Simulation summary

Sr2AlGeP (P21/m, monoclinic), Gd-for-Sr substitution, site 2e at 0.23 0.25 0.96, in the growth that favours it most by r²SCAN+rVV10 with HSE06 band edges (remark: further charges may be stable) → ΔE_f(q = +1) with the Fermi energy at the VBM 0.22 eV, ΔE_f(q = 0) with the Fermi energy at the VBM 0.89 eV
Co2NiCuN (P4/mmm, tetragonal) by r²SCAN + SOC → magnetic anisotropy constant K -2.62 MJ/m³, magnetocrystalline energy -0.42 meV per magnetic atom
DyAu2Si2 (I4/mmm, tetragonal) by r2SCAN → principal EFG component V_zz at the Au site -12.1 ×10²¹ V/m², η_Q(Au) 0.00, magnitude of e²qQ/h at the Au site 160 MHz, highest nuclear quadrupole resonance frequency of gold 80.0 MHz, principal EFG component V_zz at the Si site -0.12 ×10²¹ V/m²
Ti5Zn (Cmmm) by r2SCAN → number of electrons outside the atoms per formula unit 0.48
lead(001) on top of lithium fluoride (001) by r²SCAN+rVV10 → equilibrium interfacial distance d_0 3.31 Å
MnNi4Rh (C2/m) by r²SCAN + SOC → orbital magnetic moment of manganese with spins along the b axis 0.013 μB, orbital magnetic moment of rhodium with spins along the b axis 0.054 μB, μ_orb of Mn (spins ∥ [3 0 −4]) 0.020 μB, μ_orb of Rh (spins ∥ [3 0 −4]) 0.033 μB
cubic lanthanum(100)/tetragonal niobium arsenide (001) interface by r²SCAN+rVV10 (remark: the work of separation and contact potential missed their lab checks) → work per unit area to separate the interface into two free surfaces 2.12 J/m^2, contact potential difference -1.56 eV
LaRhPt4 (Cmmm, orthorhombic) by r2SCAN → principal EFG component V_zz at the Rh site -2.24 ×10²¹ V/m², η_Q(Rh) 0.58
BaAu2In (Pnma, orthorhombic) by r2SCAN → magnitude of e²qQ/h at the Au site 376 MHz, highest nuclear quadrupole resonance frequency of gold 215 MHz
Fe2Pd5Pt (Pbam) by r²SCAN + SOC → m_L(Fe) with spins along the a direction 0.075 μB, m_L(Pt) with spins along the a direction 0.128 μB, orbital magnetic moment of iron with spins along the b axis 0.074 μB, orbital magnetic moment of platinum with spins along the b axis 0.128 μB
Hf3O3N2 (Cm), Mn on Hf's site, site 2a at 0.73 0 0.88, in the growth that favours it most by r²SCAN with HSE06 band edges → formation energy with the Fermi level at midgap 2.02 eV
MgHg2S3 (Imm2, orthorhombic), Hg self-interstitial, in the growth that favours it most by r²SCAN+rVV10 with HSE06 band edges (remark: further charges may be stable) → ΔE_f(q = +2) with the Fermi energy at the VBM -0.93 eV, ΔE_f(q = +1) with the Fermi energy at the VBM 0.57 eV, ΔE_f(q = 0) with the Fermi energy at the VBM 2.10 eV
CaYIrGa (Amm2, orthorhombic) by r2SCAN → principal EFG component V_zz at the Ir site 21.6 ×10²¹ V/m², η_Q(Ir) 0.30, magnitude of e²qQ/h at the Ir site 427 MHz, highest nuclear quadrupole resonance frequency of iridium 217 MHz
MnAu2Zn5 (I4/mmm), 197Au Mössbauer spectrum by r2SCAN → Au Mössbauer ΔE_Q 0.69 mm/s, principal EFG component V_zz at the Au site 6.48 ×10²¹ V/m², η_Q(Au) 0.00
film of tetragonal strontium disulfide (001) on hexagonal manganese telluride (10-10) by r²SCAN+rVV10 with HSE06 band edges (remark: this method missed its lab check) → barrier height for electrons going from MnTe to SrS2 0.13 eV
Sr3Pd2Au2Ge4 (Immm, orthorhombic), 197Au Mössbauer spectroscopy by r2SCAN → Au Mössbauer ΔE_Q 0.27 mm/s, principal EFG component V_zz at the Au site 2.26 ×10²¹ V/m², η_Q(Au) 0.91